Calculated properties

CuAgS (100) in Pnma, #62, 7.9 Å thick film
functional: DFT-PBEsol
ionization energy: 3.7 eV

Nb$_{2}$Ta$_{8}$Zr in C2/m, #12
functional: hybrid DFT (HSE06)
calculated band gap: 0.0 eV

ZnTa$_{2}$Ti$_{2}$ (100) in Fmmm, #69, 6.9 Å thick film
functional: DFT (LDA)
density of states within about 0.2 eV of the Fermi level: 1.425 states/eV per atom

Ga$_{2}$In$_{2}$Ba (100) in I4/mmm, #139, 9.5 Å thick film
functional: DFT-PBEsol
surface energy: 0.7 J/m2